[GGA-PBEsol] hcp Rh(0001) slab (space group P6₃/mmc, no. 194), 19.5-Å-thick slab: E_surf = 2.3 J/m²
[MACE-MPA-0+D3(BJ) (machine-learned potential)] rutile SnO₂(100) slab (space group P4₂/mnm, no. 136), 12.1-Å-thick slab: E_surf = 1.5 J/m²
[EAM (force field)] NiAl2 (space group P21/m), (010) surface, 4.2 Å film: E_surf = 1.5 J/m²
[GGA-PBE] AuAg (space group R-3m), (11-20) surface, 5.8 Å film: E_surf = 0.9 J/m²
[non-SCC DFTB (tight binding)] SiC(112̄0) slab (space group R3̄m, no. 166), 4.6-Å-thick slab: E_surf = 2.6 J/m²; vs observed: SiC (phase not stated): mean surface energy = 2.8 J/m² (ceramic)
[GGA-PBEsol] MgO(001) slab (space group Fm3̄m, no. 225), 4.2-Å-thick slab: E_surf = 1.0 J/m²; vs observed: surface energy = 1.2 J/m² ((001) face, extrapolated to 0 K, cleavage or contact angle)
[GGA-PBEsol] PdAsSe(110) slab (space group P2₁3, no. 198), 8.6-Å-thick slab: E_surf = 0.9 J/m²
[r²SCAN] ordered ZnS₀.₂₅Se₀.₇₅(112̄0) slab (space group R3m, no. 160), 5.9-Å-thick slab (remark: doubtful: it includes the strain energy of another functional's geometry): E_surf = 0.5 J/m²
[GGA-PBE] tetragonal scheelite BiVO₄(001) slab, 5.8-Å-thick slab (remark: doubtful: it includes the strain energy of another functional's geometry): E_surf = 0.4 J/m²
[GGA-PBEsol] AlCu (space group R-3m), (10-10) surface, 4.0 Å film (remark: doubtful: it includes the strain energy of another functional's geometry): E_surf = 1.5 J/m²
[PW91] Co₂Ag₂Al₃(010) slab (space group Cm, no. 8), 4.3-Å-thick slab (remark: doubtful: it includes the strain energy of another functional's geometry): E_surf = 1.7 J/m²
[PET-OMAD-S (machine-learned potential)] 4H-Ag(0001) slab (space group P6₃/mmc, no. 194), 4.8-Å-thick slab: E_surf = 1.0 J/m²; vs observed: Ag (Fm-3m): mean surface energy = 1.14 J/m² (crystal-vapour)
[WC] Ru₂PtNi(110) slab (space group P4mm, no. 99), 7.6-Å-thick slab (remark: doubtful: it includes the strain energy of another functional's geometry): E_surf = 2.8 J/m²
[GGA-PBEsol] WC-type NbN (space group P-6m2), (11-20) surface, 8.9 Å film (remark: doubtful: it includes the strain energy of another functional's geometry): E_surf = 3.2 J/m²
[GGA-PBE] delta-WN(112̄0) slab, 5.7-Å-thick slab: E_surf = 1.7 J/m²
[PET-OMat-S (machine-learned potential)] NiHI(112̄0) slab (space group P6₃/mmc, no. 194), 8.8-Å-thick slab: E_surf = 0.2 J/m²
[rigid-ion Morse (force field)] ordered Ge₀.₅Si₀.₅O₂(100) slab (space group Pmn2₁, no. 31), 5.6-Å-thick slab: E_surf = 1.3 J/m²
[GGA-PBEsol] alpha-CaF₂(111) slab, 15.6-Å-thick slab: E_surf = 0.4 J/m²; vs observed: surface energy = 0.45 J/m² (single crystal, (111) face, low temperature, cleavage)
[LDA] θ-Al₂O₃(100) slab (space group C2/m, no. 12), 22.9-Å-thick slab (remark: doubtful: it includes the strain energy of another functional's geometry): E_surf = 0.9 J/m²; vs observed: Al2O3 (phase not stated): mean surface energy = 0.905 J/m² (polycrystal)
[r²SCAN] gamma-TiCu(110) slab, 8.8-Å-thick slab: E_surf = 2.0 J/m²
[r²SCAN] ordered TiGe₀.₅Si₁.₅(100) slab (space group C2, no. 5), 4.2-Å-thick slab (remark: doubtful: it includes the strain energy of another functional's geometry): E_surf = 1.5 J/m²
[LDA] MnP-type PdSi(001) slab, 9.1-Å-thick slab (remark: doubtful: it includes the strain energy of another functional's geometry): E_surf = 1.9 J/m²
[GGA-PBEsol] SnSi2CGe2 (space group I-4m2), (100) surface, 3.7 Å film: E_surf = 0.6 J/m²
[GGA-PBE] PdPt₂Ni(110) slab (space group Pmmm, no. 47), 8.9-Å-thick slab: E_surf = 1.5 J/m²